DFT results

Crystal & Method & Remark & lg(k$_{rev}$/s⁻¹) at 300 °C, site-normalised, unit coverages \\
\hline
Mo(C$_2$H$_5$)Cl$_3$(ads) → MoCl$_3$(ads) + C$_2$H$_5$(ads) on Mo(110) & harmonic transition-state theory on rev-vdW-DF2 & this method missed its lab check on barriers; only an estimate, as no saddle converged & 13.1 \\